Calculated properties

amorphous gallium-zinc oxide (1:5 Ga:Zn), O atom (bonded to 1 Ga and 2 Zn; 3.00 Å from the defect) at an O vacancy holding one H (charge -1; as H on metal; the missing O was bonded to 1 Ga and 3 Zn; nearest metals Zn at 1.6 Å, Zn at 2.2 Å, Zn at 2.2 Å, Ga at 2.3 Å and Zn at 3.3 Å) | r²SCAN (remark: such values missed their lab check; a learned potential made the glass; it may ionize in a larger cell; metals trap two of the electrons, and in HSE06 such forms are almost never as stable as charge +1) | nuclear quadrupole coupling constant C_Q of ¹⁷O: 4.89 MHz | η (EFG): 0.53